MoFe2 Laves phase in P63/mmc, no. 194 by r2SCAN meta-GGA => unscreened plasma frequency 2.97 eV, root-mean-square Fermi velocity 2.54 ×10⁵ m/s, product of resistivity and mean free path 15.1 ×10⁻¹⁶ Ω m², ωp,min 2.86 eV, largest principal plasma frequency 3.02 eV, figure of merit ρλ along the optimal transport axis 15.0 ×10⁻¹⁶ Ω m²
KAg5Cl8 in P-1 by r2SCAN+rVV10 shifted to the HSE06 gap => refractive index at 589 nm for light polarized at 41° to b 0.50, refractive index (589 nm, 16° from c) 1.34, 589 nm refractive index along an indicatrix axis inclined at 33° to a 1.84
monoclinic ordered Cs0.5K0.5SH in Pm, no. 6 by r2SCAN+rVV10 => E_above_hull 46 meV per atom, cohesive energy 2.99 eV per atom, crystal density 2.47 g/cm3
monoclinic Zr2Pd4Zn3 in C2/m, no. 12 by r2SCAN meta-GGA => unscreened plasma frequency 3.24 eV, root-mean-square Fermi velocity 4.36 ×10⁵ m/s, product of resistivity and mean free path 21.7 ×10⁻¹⁶ Ω m², ωp,min 2.26 eV, largest principal plasma frequency 3.77 eV, figure of merit ρλ along the optimal transport axis 16.2 ×10⁻¹⁶ Ω m²
rhombohedral Sr2IrCu in R3m, no. 160 by r2SCAN+rVV10 => EFG Vzz (Cu) 2.45 ×10²¹ V/m², electric field gradient asymmetry η at the copper nucleus 0.00, Cu NQCC (absolute value) 13.0 MHz, highest-frequency Cu NQR line 6.52 MHz
Y2InSe in R-3m by r2SCAN+rVV10 (remark: metallic, and in good metals electrons carry most of the heat) => B/G 1.99, vl 4.44 km s⁻¹, transverse elastic wave velocity vt 2.44 km s⁻¹, Debye sound velocity vD 2.72 km s⁻¹, Debye temperature TD 272 K, minimum lattice thermal conductivity κ_min 0.59 W/mK
rhombohedral Na6AlF12 in R-3, no. 148 by r2SCAN meta-GGA => E_above_hull 32 meV per atom, cohesive energy 3.78 eV per atom, crystal density 2.71 g/cm3
monoclinic Y4Se3S2 in C2/m, no. 12 by r2SCAN+rVV10 => absorptive part of the interband relative permittivity at 3 eV 0.75, absorptive part of the interband relative permittivity at 5 eV 6.5